The 12 non-hydroxyl O atoms (those within 4 Å of the defect) at interstitial H (charge -1; as a hydroxyl; nearest metals Zn at 2.4 Å, Ga at 2.4 Å, Zn at 2.5 Å, In at 2.7 Å and In at 2.8 Å) in glassy InGaZnO4 was studied in r²SCAN (remark: not checked against measurements; a learned potential made the glass; metals trap two of the electrons, and in HSE06 such forms are almost never as stable as charge +1; without the cell's charged background, about 0.2 eV higher per unit of positive charge), where its average defect-induced change in the initial-state O 1s binding energy of the same atoms equals -0.04 eV.